First-principles data

## gaseous WH2F3, name: trifluorodihydridotungsten
PBE0-D3(BJ)//ωB97X-D3(BJ) results
remark: not checked against measurements; a ground state's spin is unsure
electron affinity E(optimized neutral) − E(optimized anion): 2.05 eV
vertical photodetachment energy of the anion: 2.45 eV

## bare molybdenum(110), reaction pyrrole → C4H4N* + H* (by C-H scission), 1.12 nm² periodic slab model
rev-vdW-DF2//r²SCAN+rVV10 results
remark: r2SCAN+rVV10 missed its lab check on barriers
transition-state energy relative to the adsorbed state: 0.84 eV
TS energy relative to separated reactants: -1.42 eV

## zincblende GaAs, rhenium on the gallium site (ReGa)
r²SCAN with HSE06 band edges results
most positive stable charge state: 1 e
lowest stable charge state: 0.00 e

## [Mg(C2H3O2)(H2O)5]+ (solvent: water), octahedral, singlet, ligand bound by 1 carboxyl O; ligand, in any protonation state: acetate
ωB97M-V/SMD//B3LYP-D4 with 12 explicit outer waters results
Σq_IAO(outer H2O): 0.32 e

## wurtzite AlN(0001) capacitor with Ti-terminated TiB2(0001) electrodes under short-circuit boundary conditions, film thickness 8 cation planes, AlB2-structured TiB2 strained in-plane to match the film, atomically sharp interfaces, single-domain state
RPBE on r²SCAN+rVV10 geometries results
remark: the same calculation in r2SCAN+rVV10 missed its lab check; includes any change in the interface's bonding
Φn(P away from electrode) − Φn(P toward electrode): -1.87 eV

## rhombohedral YOF [R-3m], Ta on Y's site
r²SCAN results
remark: the spin is unsure
no. of unpaired electrons for defect charge +2: 0.0
no. of unpaired electrons for defect charge +1: 1
no. of unpaired electrons for defect charge 0: 2
no. of unpaired electrons for defect charge -3: 1
local magnetic moment on the Ta atom in charge state +1, within its PAW sphere: 0.69 μB
local magnetic moment on the Ta atom in charge state 0, within its PAW sphere: 1.40 μB

## loss of one H atom from adsorbed AlH3 to the Al/Ni-terminated NiAl(110) surface, leaving AlH2* and H*
rev-vdW-DF2 results
remark: this method missed its lab check
activation energy from the adsorbed reactant: 0.03 eV
ETS − E(gas-phase reactant): -2.09 eV

## Nb [Im-3m], off-center H_Nb
RPBE results
remark: not checked against measurements
formation energy relative to the most stable H site: 2.35 eV

## an isolated pair of neutral Mg and Nb atoms, lowest electronic state found, relative to the separate atoms
scalar-relativistic Hartree-Fock results
remark: not checked against measurements
E_int at R = 0.5 Å: 1002.8 eV
E_int at R = 0.6 Å: 556.4 eV
E_int at R = 0.7 Å: 331.8 eV
E_int at R = 0.8 Å: 213.8 eV
E_int at R = 0.9 Å: 146.2 eV
E_int at R = 1 Å: 100.6 eV

## the gas-phase reaction SbH2Cl → SbH2 + Cl
ωB97M(2)//PBE0-D3(BJ) results
enthalpy of bond dissociation at 298 K: 315.3 kJ mol⁻¹

## *SiCl3F → *SiCl2F + *Cl on CoSi2(111) (Si-terminated)
harmonic transition-state theory on optB88-vdW//rev-vdW-DF2 results
remark: the same calculation in rev-vdW-DF2 missed its lab check on barriers
log10 of the forward rate constant in s⁻¹ at 200 °C: 0.0
log10 of the forward rate constant in s⁻¹ at 300 °C: 2.2
log10 of the forward rate constant in s⁻¹ at 400 °C: 3.7
common logarithm of the rate constant of the back reaction in s⁻¹ per site, at 300 °C and unit coverages: -3.2
log10 of the reactive sticking coefficient at 300 °C: -10.0

## gaseous Ti(NMe2)(OH)3, name: (dimethylamido)trihydroxotitanium
ωB97M-V without VV10//ωB97X-D3(BJ) results
remark: not checked against measurements
mean static electronic polarisability: 12.9 Å³

## amorphous In-Ga-Zn oxide (In:Ga:Zn = 4:1:1), In atom (neighbours O at 2.08, 2.13, 2.13, 2.15 and 2.35 Å; nearest metal In at 3.19 Å; 2.75 Å from the defect) at an O vacancy (charge +2; the missing O was bonded to 2 In and 2 Zn; nearest metals In at 2.0 Å, Zn at 2.4 Å, In at 2.7 Å, Zn at 2.8 Å and In at 3.4 Å)
r²SCAN results
remark: not checked against measurements; a learned potential made the glass; includes a lasting rearrangement of the glass; without the cell's charged background, about 0.2 eV higher per unit of positive charge; with the core hole its sign may differ
In 1s BE shift (initial state only) vs. mean In BE of the defect-free film: 0.64 eV
In 1s binding energy shift in the initial-state approximation, relative to the same atom without the defect: 0.78 eV

## gas-phase dissociative electron attachment e⁻ + LaMe2(OH) → LaMe(OH)⁻ + CH3
CCSD(T)//ωB97X-D3(BJ) results
remark: not checked against measurements
thermochemical onset at 0 K: 1.70 eV

## amorphous In-Ga-Zn-O (In:Ga:Zn = 3:1:2), Zn atom (bonded to 5 O; 3.56 Å from the defect) at an O vacancy holding one H (charge +1; as H on metal; the missing O was bonded to 3 In; nearest metals In at 2.0 Å, In at 2.0 Å, In at 2.2 Å, Ga at 3.5 Å and Zn at 3.7 Å)
r²SCAN results
remark: such values missed their lab check; a learned potential made the glass
⁶⁷Zn C_Q: 13.7 MHz
EFG asymmetry parameter η: 0.69

## interstitial H near the interface of amorphous SiO2 on amorphous InGaZnO4 (model 2), 0.4 Å into the amorphous SiO2 from interface 2, bonded to 1 O at charge +1, bonded to 1 Zn at charge -1
r²SCAN results
remark: one site in one model; one charge is only metastable; its depth differs with its charge; the same calculation in HSE06 missed its lab check
thermodynamic transition level ε(+1/-1) relative to the valence band maximum of amorphous InGaZnO4: 2.47 eV

## Si(100) 2×1 with both atoms of every dimer bearing one Cl, etch step (*Si)SiCl3 + Cl(g) → *Si• + SiCl4(g) (Cl• breaking the last Si-Si back bond; once the site has reacted with 2 Cl2; Ge in place of one of the site's Si neighbours), in-plane supercell area: 1.18 nm2
HSE06-D3(BJ)//r²SCAN+rVV10 results
remark: this method missed its lab check on barriers; a lower path may exist; includes the strain of a crowded layer; semilocal DFT tends to lower or remove radicals' barriers; without the halogen atom's spin-orbit coupling
TS energy relative to separated reactants: 0.35 eV

## Pt(111) with one top-layer Pt atom replaced by P, optimized geometry has P off its nominal site
rev-vdW-DF2 results
height of P relative to the top atomic plane of the clean surface: 0.07 Å
displacement Δr of P from its nominal lattice site: 0.82 Å
distance from the phosphorus atom to its nearest platinum neighbor: 2.29 Å
q_Bader(P): 0.39 e
maximum host-atom displacement: 0.32 Å

## amorphous In-Ga oxide (In:Ga = 3:1), O atom (bonded to 4 In at 2.03 to 2.19 Å), defect-free, quenched sample 2
HSE06 on r²SCAN geometries results
remark: such values missed their lab check; a learned potential made the glass
NQCC C_Q for ¹⁷O: 2.04 MHz

## the gas-phase dissociative ionization e⁻ + SiHEt2 → SiHEt + C2H5⁺ + 2 e⁻
B2GP-PLYP-D3(BJ)//ωB97X-D3(BJ) results
remark: not checked against measurements
thermochemical onset at 0 K: 10.70 eV

## HfI3 + SiH3I abstraction channel of the gas-phase HfI4 + SiH3 reaction
transition-state theory with Eckart tunneling on ωB97M-V//ωB97X-D3(BJ) results
remark: not checked against measurements; a lower saddle may exist; strong spin-orbit coupling is left out
common logarithm of the high-pressure limiting rate coefficient in cm³ molecule⁻¹ s⁻¹ at 100 °C: -19.2
common logarithm of the high-pressure limiting rate coefficient in cm³ molecule⁻¹ s⁻¹ at 200 °C: -18.1
common logarithm of the high-pressure limiting rate coefficient in cm³ molecule⁻¹ s⁻¹ at 300 °C: -17.3
common logarithm of the high-pressure limiting rate coefficient in cm³ molecule⁻¹ s⁻¹ at 400 °C: -16.8

## wurtzite ZnO with Mg on 33.3% of the cation sites, (0001) film at +2% biaxial strain, one quasi-random Zn32Mg16O48 cell, single domain
r²SCAN+rVV10 results
clamped-ion contribution to the piezoelectric constant e33: -0.41 C/m2
internal-strain contribution to the piezoelectric constant e33: 2.29 C/m2
clamped-ion component C33 of the elastic tensor: 263 GPa

## Ti2PbC MAX phase
r²SCAN + Boltzmann transport results
remark: this method missed its lab check
phonon-limited electrical resistivity along a at 673 K: 37.2 uOhm cm
electron-phonon resistivity at 673 K along [001]: 140 uOhm cm
direction-averaged phonon-limited resistivity at 673 K: 49.2 uOhm cm

## W [Im-3m], vanadium on a lattice site
PBEsol + defect scattering theory results
remark: spin-orbit coupling would change it
dρ_0/dc (c → 0): 0.162 μΩ cm per at.%

## Cl_O in low-density a-InGaZnO4 (4.75 g/cm³), oxygen position formerly bound to one gallium (1.80 Å) and two zinc atoms (1.91, 2.10 Å)
HSE06 results
remark: a learned potential made the glass; not checked against measurements; one site in one model
transition level (1−/1+) below Ec: -0.39 eV

## a-Si3N4 with an areal density of 4.3 per nm² for NH2 and 4.3 per nm² for NH, reaction N-H* + Ru(EtCp)(dmpd) → N-Ru(dmpd)* + EtCpH (Ru(EtCp)(dmpd) = (2,4-dimethylpentadienyl)(ethylcyclopentadienyl)ruthenium) at a full inhibitor layer of acetic acid (bound by AcOH + NH2* → C2H3O2* + NH3; 4.3 per nm²), cell footprint 1.16 nm², gas pressure set to 10 Pa
transition-state theory on HSE06-D3(BJ)//r²SCAN+rVV10 results
remark: not checked against measurements; a spectator ligand has slipped on or left its metal; its edge-sharing tetrahedra may be unusually reactive; one patch of a glass that a learned potential made; the slab has a lower form; with estimated vibrations
log10 of the net rate per site in s⁻¹ at 150 °C, ignoring competing reactions: -35.4
log10 of the net rate per site in s⁻¹ at 250 °C, ignoring competing reactions: -29.1
log10 of the net rate per site in s⁻¹ at 350 °C, ignoring competing reactions: -24.8

## one Ga atom on free-standing monolayer h-BN with a six-atom hole (one ring) whose 6 rim atoms each carry one H
r²SCAN+rVV10 results
remark: not checked against measurements
energy barrier for passing through the monolayer from the landing site: 0.87 eV
through-plane migration barrier across the sheet from the deepest site: 1.02 eV

## fluorinated monoclinic HfO2(-111), with 18.3 F per nm², O atom (bonded to C, and to Hf of the surface) of intact adsorbed HCOOH, coverage 0.76 per nm²
PBEsol ΔSCF on r²SCAN+rVV10 geometries results
remark: its lab check passed, but had no case like this; the surface is metastable, as it has a lower form; a bond of the surface opens
BE(O 1s) relative to E_vac of the surface prior to adsorption (single-line experimental calibration): 539.69 eV
ΔBE(O 1s) vs. the substrate peak: 1.86 eV

## clean RuAl(110) surface, Cl atom (bonded to Mo, and to Al and 2 Ru of the surface) of intact adsorbed MoO2Cl2, θ = 1.00 nm⁻²
PBEsol ΔSCF on r²SCAN+rVV10 geometries results
remark: not checked against measurements; partly dissociated, with a bond stretched by over 18%; at best metastable, as a reacted form is lower
Cl 2p3/2 BE shift (after adding the work function of the surface without adsorbates, reference: Cl attached to Mo in MoO2Cl2 vapor): -2.50 eV

## gas-phase abstraction Rh(acac)(cod) + H → Rh(CH3C(O)CHC(CH2)O)(cod) + H2, acac: acetylacetonate, cod: 1,5-cyclooctadiene
r²SCAN-D4//ωB97X-D3(BJ) results
remark: the same calculation in ωB97M-V missed its lab check on transition metals' reaction enthalpies
enthalpy of reaction at 298 K: -57.9 kJ mol⁻¹

## a shorted capacitor of wurtzite AlN (0001) between CoSi2(110) electrodes, 8 cation planes thick, fluorite-type CoSi2 strained to fit the film, abrupt single-domain model
PBEsol on r²SCAN+rVV10 geometries results
remark: the same calculation in r2SCAN+rVV10 missed its lab check; includes any change in the interface's bonding
Φn(P away from electrode) − Φn(P toward electrode): -1.02 eV

## cobalt-doped tetragonal Hf0.5Zr0.5O2 (space group P42/nmc) with Co on 3.12% of its cation sites and compensating vacancies on 1.56% of its O sites, fully relaxed, single Zr16Hf15CoO63 SQS
r²SCAN+rVV10 results
remark: not checked against measurements
shortest axis of the pseudocubic unit cell: 5.065 Å
second-longest pseudocubic lattice parameter: 5.066 Å
longest pseudocubic lattice constant: 5.175 Å